Calculated properties

adsorbed Sb monomer on fully H-capped Si(111) (one H per topmost Si), unreacted with the surface by r2SCAN+rVV10 (remark: this method missed its lab check; rests on an intact structure that is metastable against reacting with the surface) -> binding energy against the free atom (positive if bound) 0.15 eV
single Mo adatom on hydroxylated monoclinic HfO2(-111), with 2.3 terminal OH and 2.3 bridging OH per nm², unreacted with the surface by DFT (PBEsol) (remark: the same calculation in r2SCAN+rVV10 missed its lab check) -> binding energy against the free atom (positive if bound) 2.00 eV
isolated Ag adatom on O-terminated TiN(111) (a full O monolayer in place of the next N layer), unreacted with the surface by RPBE (remark: the same calculation in r2SCAN+rVV10 missed its lab check; an idealized termination) -> binding energy against the free atom (positive if bound) 0.53 eV
single In adatom on α-cristobalite SiO2(101) with 4.9 single silanols per nm², unreacted with the surface by rev-vdW-DF2 (remark: the same calculation in r2SCAN+rVV10 missed its lab check) -> binding energy against the free atom (positive if bound) 0.61 eV